Task: estimate the r2SCAN on HSE06 geometries result for the point defect Mn_Al in wurtzite AlN (P63mc) (charge +2, spin 1, about C3v symmetry, nucleus: Al with 4 N at 1.86 to 2.00 Å, 3.1 Å from the atom with the most spin, mean of 3 alike) (remark: the isotropic part lacks core polarization).
Answer: a_iso(²⁷Al) 7.57 MHz and b(²⁷Al) = (A_∥ − A_iso)/2 1.21 MHz